GGA-PBEsol run on FeRuRh10 [C2/m] (remark: not the ground state) finished: enthalpy of mixing ΔH_mix from the Cmmm end members RuRh5 and FeRh5 = 0.203 meV/atom, ν (Hill average) = 0.257, speed of sound (longitudinal, polycrystalline) = 6.405 km/s, aggregate shear-wave velocity VS = 3.666 km/s, elastic-constant Debye temperature TD = 511.1 K